First-principles data

Q: What does r2SCAN+rVV10 give for one Sc atom on free-standing graphene with a divacancy whose 4 rim atoms are replaced by N (at the transition state for passing through)?
A: The distance from the sheet's mid-plane is 0.13 Å, the Bader charge on the Sc atom is 2.00 e, the Sc magnetic moment (Hirshfeld) is 0.00 μ_B, the total magnetic moment is 0 μ_B, the minimum Sc–N distance is 1.98 Å and the minimum Sc–C distance is 2.53 Å.

Q: What does r2SCAN+rVV10 give for one Co atom on free-standing single-layer h-BN with one missing B atom, under 2% biaxial tensile strain (at its final position after adsorption) (remark: this method missed its lab check)?
A: The distance from the sheet's mid-plane is 0.60 Å.

Q: What does r2SCAN+rVV10 give for one Rh atom on free-standing graphene with a divacancy rebuilt as three pentagons and three heptagons (where it lands) (remark: this method missed its lab check)?
A: The distance from the sheet's mid-plane is 1.79 Å.

Task: estimate the r2SCAN+rVV10 result for isolated Re atom on a suspended pristine 1T-PtS₂ monolayer (at its final position after adsorption) (remark: this method missed its lab check).
Answer: distance from the sheet's mid-plane 0.40 Å

Task: estimate the r2SCAN+rVV10 result for one Mo atom on free-standing pristine monolayer 1T-PtS2 (where it lands) (remark: this method missed its lab check).
Answer: distance from the sheet's mid-plane 2.52 Å

Task: estimate the r2SCAN+rVV10 result for single In atom on freestanding pristine monolayer MoSe₂ in the 1H phase (at the saddle point for penetration through the sheet).
Answer: distance from the sheet's mid-plane 1.15 Å, Bader charge on the In atom 0.81 e, In magnetic moment (Hirshfeld) 0.06 μ_B, total magnetic moment 1 μ_B, minimum In–Se distance 2.39 Å and minimum In–Mo distance 2.62 Å

Q: What does r2SCAN+rVV10 give for one Rh atom on free-standing monolayer h-BN with a six-atom hole (one ring) whose 6 rim atoms each carry one H (at the transition state for passing through)?
A: The distance from the sheet's mid-plane is 1.61 Å, the Bader charge on the Rh atom is 0.12 e, the Rh magnetic moment (Hirshfeld) is 0.90 μ_B, the total magnetic moment is 1 μ_B, the minimum Rh–B distance is 2.21 Å and the minimum Rh–N distance is 2.28 Å.

Task: estimate the r2SCAN+rVV10 result for one Rh atom on unsupported 1H-MoS₂ monolayer with three S columns removed around a single ring (at the saddle point for penetration through the sheet).
Answer: distance from the sheet's mid-plane 0.00 Å, Bader charge on the Rh atom -0.60 e, Rh magnetic moment (Hirshfeld) 0.17 μ_B, total magnetic moment 3 μ_B, minimum Rh–Mo distance 2.27 Å and E_def(sheet) 1.41 eV

Q: What does r2SCAN+rVV10 give for isolated W atom on free-standing monolayer 1H-MoS₂ containing a tilt grain boundary of misorientation angle 21.8° made of 5- and 7-membered rings with Mo-Mo homoelemental bonds (in the ground-state configuration)?
A: The distance from the sheet's mid-plane is 0.00 Å, the Bader charge on the W atom is 1.16 e, the minimum W–S distance is 2.47 Å and the minimum W–Mo distance is 2.55 Å.

Task: estimate the r2SCAN+rVV10 result for one gold atom on a free-standing graphene sheet with a double-vacancy defect (at its final position after adsorption) (remark: this method missed its lab check).
Answer: distance from the sheet's mid-plane 0.09 Å

Q: What does r2SCAN+rVV10 give for one Li atom on free-standing pristine monolayer 1H-MoS2, at 4% biaxial tension (where it lands) (remark: this method missed its lab check)?
A: The distance from the sheet's mid-plane is 2.96 Å.

Task: estimate the r2SCAN+rVV10 result for isolated Pt atom on a suspended pristine 1T-PtS₂ monolayer (at its final position after adsorption) (remark: this method missed its lab check).
Answer: distance from the sheet's mid-plane 2.19 Å

Q: What does r2SCAN+rVV10 give for one W atom on free-standing pristine monolayer 1H-WSe2, at 4% biaxial tension (where it lands) (remark: this method missed its lab check)?
A: The distance from the sheet's mid-plane is 3.06 Å.

Q: What does r2SCAN+rVV10 give for Ti on free-standing pristine graphene under +2% biaxial strain (tensile) (at the saddle point for penetration through the sheet)?
A: The distance from the sheet's mid-plane is 0.53 Å, the Bader charge on the Ti atom is 1.67 e, the Ti magnetic moment (Hirshfeld) is 0.46 μ_B, the total magnetic moment is 0 μ_B, the minimum Ti–C distance is 1.92 Å and the E_def(sheet) is 12.88 eV.

Q: What does r2SCAN+rVV10 give for Sb adatom on freestanding O-doped divacancy graphene with 4 O atoms substituted at the vacancy edge (at the saddle point for penetration through the sheet)?
A: The distance from the sheet's mid-plane is 0.04 Å, the Bader charge on the Sb atom is 1.33 e, the Sb magnetic moment (Hirshfeld) is 0.28 μ_B, the total magnetic moment is 1 μ_B, the minimum Sb–C distance is 2.05 Å and the minimum Sb–O distance is 2.06 Å.

Task: estimate the r2SCAN+rVV10 result for isolated V atom on a suspended pristine 1T-TiS₂ monolayer (at its final position after adsorption) (remark: this method missed its lab check).
Answer: distance from the sheet's mid-plane 2.36 Å

Task: estimate the r2SCAN+rVV10 result for single Rh atom on freestanding pristine monolayer MoTe₂ in the 1H phase (at its final position after adsorption) (remark: this method missed its lab check).
Answer: distance from the sheet's mid-plane 2.91 Å

Task: estimate the r2SCAN+rVV10 result for a single Fe atom adsorbed on unsupported monolayer h-BN with an O-substituted B vacancy (3 rim sites occupied by O) (at the saddle point for penetration through the sheet).
Answer: distance from the sheet's mid-plane 0.00 Å, Bader charge on the Fe atom 0.64 e, Fe magnetic moment (Hirshfeld) 2.11 μ_B, total magnetic moment 2 μ_B, minimum Fe–O distance 1.87 Å and minimum Fe–B distance 2.05 Å

Q: What does r2SCAN+rVV10 give for one Mo adatom on free-standing monolayer 1H-MoS₂ with two S vacancies, one per face at the closest possible separation, under 2% biaxial tensile strain (at its final position after adsorption) (remark: this method missed its lab check)?
A: The distance from the sheet's mid-plane is 1.43 Å.

Task: estimate the r2SCAN+rVV10 result for one Cu atom on free-standing monolayer 1H-MoS2 with two neighbouring empty S columns (where it lands) (remark: this method missed its lab check).
Answer: distance from the sheet's mid-plane 1.86 Å

Task: estimate the r2SCAN+rVV10 result for one Ca atom on free-standing pristine monolayer 1T-SnS2 (at its deepest site).
Answer: distance from the sheet's mid-plane 0.46 Å, Bader charge on the Ca atom 1.48 e, Ca magnetic moment (Hirshfeld) 0.00 μ_B, total magnetic moment 0 μ_B and minimum Ca–S distance 2.68 Å

Q: What does r2SCAN+rVV10 give for one Ni atom on free-standing monolayer 1H-WS2 with two neighbouring empty S columns (at the transition state for passing through)?
A: The distance from the sheet's mid-plane is 0.10 Å, the Bader charge on the Ni atom is -0.54 e, the minimum Ni–W distance is 2.18 Å and the E_def(sheet) is 2.83 eV.

Q: What does r2SCAN+rVV10 give for one potassium atom on a suspended hexagonal BN single layer containing a double vacancy (at its final position after adsorption) (remark: this method missed its lab check)?
A: The distance from the sheet's mid-plane is 2.21 Å.

Q: What does r2SCAN+rVV10 give for Ir adatom on freestanding O-doped divacancy graphene with 4 O atoms substituted at the vacancy edge (in the ground-state configuration) (remark: a lower state that displaces an atom of the sheet isn't counted)?
A: The distance from the sheet's mid-plane is 0.36 Å, the Bader charge on the Ir atom is 0.69 e, the minimum Ir–C distance is 1.90 Å and the minimum Ir–O distance is 1.95 Å.

Task: estimate the r2SCAN+rVV10 result for one In atom on free-standing monolayer 1H-MoS2 with a 21.8° tilt boundary of pentagons and heptagons, with Mo-Mo bonds (where it lands) (remark: this method missed its lab check).
Answer: distance from the sheet's mid-plane 3.14 Å

Task: estimate the r2SCAN+rVV10 result for Ir adatom on a free-standing 1T-TiS₂ monolayer with a nearest-neighbour S divacancy across the layer, one vacancy in the top and one in the bottom face (at the saddle point for penetration through the sheet).
Answer: distance from the sheet's mid-plane 0.86 Å, Bader charge on the Ir atom -0.64 e, Ir magnetic moment (Hirshfeld) 0.24 μ_B, total magnetic moment 2.99 μ_B, minimum Ir–Ti distance 2.37 Å and minimum Ir–S distance 2.39 Å

Task: estimate the r2SCAN+rVV10 result for single Hf atom on freestanding 1H-MoSe₂ monolayer with an Se divacancy formed by removing the top and bottom Se atoms of one column (at its final position after adsorption) (remark: this method missed its lab check).
Answer: distance from the sheet's mid-plane 1.88 Å

Q: What does r2SCAN+rVV10 give for one Au atom on free-standing pristine monolayer WSe₂ in the 1H phase, under 6% biaxial tension (at the saddle point for penetration through the sheet)?
A: The distance from the sheet's mid-plane is 1.09 Å, the Bader charge on the Au atom is -0.28 e, the Au magnetic moment (Hirshfeld) is 0.04 μ_B, the total magnetic moment is 1 μ_B, the minimum Au–Se distance is 2.44 Å and the minimum Au–W distance is 2.61 Å.

Task: estimate the r2SCAN+rVV10 result for single Sb atom on freestanding pristine monolayer WS₂ in the 1H phase (at the saddle point for penetration through the sheet).
Answer: distance from the sheet's mid-plane 0.97 Å, Bader charge on the Sb atom 0.74 e, Sb magnetic moment (Hirshfeld) 0.20 μ_B, total magnetic moment 1 μ_B, minimum Sb–S distance 2.34 Å and minimum Sb–W distance 2.53 Å

Task: estimate the r2SCAN+rVV10 result for single Rh atom on free-standing monolayer 1H-WS₂ with a single W vacancy (in the ground-state configuration).
Answer: distance from the sheet's mid-plane 0.22 Å, Bader charge on the Rh atom 0.36 e, Rh magnetic moment (Hirshfeld) 0.11 μ_B, total magnetic moment 1 μ_B, minimum Rh–S distance 2.28 Å and minimum Rh–W distance 2.83 Å

Task: estimate the r2SCAN+rVV10 result for a defect-free freestanding 1H-WS₂ monolayer with one S atom on it (in its as-landed position).
Answer: distance from the midplane of the sheet 3.44 Å, S Bader charge -0.14 e, magnetic moment in the PAW sphere of S 0.00 μB, shortest distance from the guest S to the sheet's S 1.93 Å, maximal single-atom displacement in the host sheet 0.06 Å and total spin magnetic moment 0.00 μ_B

Q: What does r2SCAN+rVV10 give for Mo adatom on free-standing graphene with a hexavacancy (one six-membered ring missing) whose 6 rim atoms are replaced by O (in the ground-state configuration)?
A: The distance from the sheet's mid-plane is 0.27 Å, the Bader charge on the Mo atom is 1.62 e, the Mo magnetic moment (Hirshfeld) is 1.78 μ_B, the total magnetic moment is 2 μ_B, the minimum Mo–O distance is 1.93 Å and the minimum Mo–C distance is 2.01 Å.